{"formula": "hexagonal La2O3", "sg": "P-3m1", "case": "Y on La's site next to Zr on La's site, charge -1", "xc": "r²SCAN", "remark": "such values missed their lab check", "O 1s binding-energy shift from the defect-free crystal in the initial-state approximation (average of 2 atoms 4.2 Å from the defect center) [eV]": -0.33, "initial-state chemical shift of the oxygen 1s binding energy for one atom 4.4 Å from the centre of the defect, referenced to the perfect lattice [eV]": 0.06}
{"formula": "4H-silicon carbide", "sg": "#186", "case": "tungsten at the carbon position (W_{C}), 4H, C(h) site, q = +2, W off-site in an interstitial-vacancy-like geometry, no phonon-carrier scattering, n_def = 1e20 cm⁻³, isotropic average", "xc": "r2SCAN + T-matrix and Boltzmann transport", "remark": "this method missed its lab check on dopants that give free carriers", "lattice thermal conductivity κ_L at 300 K in the mass-only approximation for defect scattering [W/(m·K)]": 134}